{"formula": "Mg2CdZnSeS3", "sg": "Pm", "xc": "HSE06", "mixing enthalpy with respect to Amm2 Mg2CdZnSe4 and Amm2 Mg2CdZnS4 [meV/atom]": 7.203}